fluorinated monoclinic HfO2(001), with 7.6 bridging F per nm², surface Hf atom (bonded to 4 O and 2 F; 1.1 Å below the surface's top heavy atom; one of 4 alike) | HSE06 ΔSCF on r²SCAN+rVV10 geometries (remark: its lab check passed, but had no case like this; one of several forms of this termination; the surface is metastable, as it has a lower form; its calibration, in a metal, may not carry over; less sure for a transition metal in a compound) | vacuum-referenced Hf 4f7/2 core-level binding energy calibrated against one experimental peak 22.77 eV